Simulation summary

Compound & Case & Method & Remark & Initial-state O 1s binding-energy shift (relative to its element's mean in the defect-free film) [eV] & Initial-state O 1s binding-energy shift (relative to the same atom without the defect) [eV] \\
\hline
low-density a-InGaZnO$_4$ (ρ = 5.53 g/cm³) & O atom (bonded to 3 In and 1 Zn; 3.71 Å from the defect) at an O vacancy (charge 0; the missing O was bonded to 3 In and 1 Ga; nearest metals In at 2.2 Å, Ga at 2.2 Å, In at 2.4 Å, In at 2.8 Å and In at 3.0 Å) & r²SCAN & not checked against measurements; a learned potential made the glass; with the core hole its sign may differ & 0.47 & 0.16 \\